Simulation summary

alpha-quartz SiO2 (P3221), S on O's site next to Zr on Si's site, charge 0 by DFT (r2SCAN) (remark: such values missed their lab check) => O 1s binding energy shift relative to defect-free bulk in the initial-state approximation (single atom 4.0 Å from the defect centre) -0.07 eV, O 1s binding energy shift relative to defect-free bulk in the initial-state approximation (single atom 4.1 Å from the defect centre) 0.43 eV, Si 2p binding energy shift relative to defect-free bulk in the initial-state approximation (single atom 5.0 Å from the defect centre) 0.24 eV